DFT results

We ran DFT-r2SCAN on cubic Ca$_{4}$Ag$_{16}$BiSb$_{3}$ (P$\bar{4}$3m, No. 215) and found that its volume per atom is 21.1 A^3/atom.

We ran DFT-HSE06 on the Se$_{\mathrm{Te}}$ defect (site 3 of 3) in monoclinic HfSnS$_{2}$Te$_{2}$ (Cm, No. 8) (1 out of 12) (remark: doubtful: it includes the strain energy of another functional's geometry) and found that its substitution energy E$_{sub}$ is -0.68 eV.

When the Ga$_{\mathrm{B}}$ defect (site 3 of 4) in monoclinic FeCo$_{2}$NiB$_{4}$ (Pm, No. 6) (1 out of 16) is calculated with r2SCAN+rVV10, the substitution energy E$_{sub}$ is 2.82 eV.

When the As$_{\mathrm{Te}}$ defect (next to 1 Hg and 3 Mg) in rhombohedral MgHg$_{3}$SeTe$_{3}$ (R3m, No. 160) (1 out of 12) is calculated with DFT-r2SCAN, the lattice constant a is 4.527 Å, the lattice parameter c is 44.54 Å, the doped-site bond distance d$_{avg}$, averaged over the 4 nearest neighbours is 2.548 Å and the atomic volume change ΔΩ/Ω$_{0}$ is -1.845 %.